With LDA, we obtain for half-Heusler IrTaGe an electron effective mass m* of 0.26 m_0. Calculations on monoclinic Sr2HfZrP4 (strontium hafnium zirconium phosphide) [P2/m] with BEEF-vdW yield a volume per atom of 23.0 A^3/atom. With PBEsol, we obtain for rhombohedral Mg4Cd2S5Se [R3m] (remark: without LO-TO splitting) a top zone-centre optical mode of 387 cm^-1. Calculations on RbAuC2 [P4/mmm] (-3% uniaxial strain along [001]) with PBEsol yield a lowest ω_opt(Γ) (< 0 if imaginary) of 31.14 cm^-1, a mean high-frequency relative permittivity of 4.494, a directionally averaged long-wavelength refractive index of 2.120 and a Δn (ne − no) of 1.138. Calculations on B2PAs [I-42d] (-1.5% uniaxial strain along [110]) with GFN1-xTB (tight binding) yield a volume per atom of 12.4 A^3/atom. With MACE-MPA-0 (machine-learned potential), we obtain for hexagonal Sc3PdAl3Si2 (scandium palladium aluminum silicide) [P-62m] a bulk modulus B0 of 102 GPa. With LDA, we obtain for In4GeSb2Se [I-42m] a ΔHf of -0.13 eV atom⁻¹. Calculations on rhombohedral In4NP2As [R3m] (at 2 GPa) with r2SCAN yield a volume per atom of 23.1 A^3/atom.